Simulation summary

At the r²SCAN level, an O atom (neighbours In at 2.07 Å (which has 4 O), In at 2.16 Å (5 O), In at 2.18 Å (6 O); 3.63 Å from the defect) at an O vacancy holding two H (charge 0; as two H on metals; the missing O was bonded to 2 Ga and 2 Zn; nearest metals Ga at 1.8 Å, Zn at 2.1 Å, Ga at 2.7 Å, Zn at 2.7 Å and Zn at 3.6 Å) in amorphous InGaZnO4 of low density (5.24 g/cm³) (remark: such values missed their lab check; a learned potential made the glass; includes a lasting rearrangement of the glass) shows a nuclear quadrupole coupling constant C_Q of ¹⁷O of 4.74 MHz and an electric-field-gradient (EFG) asymmetry η of 0.23.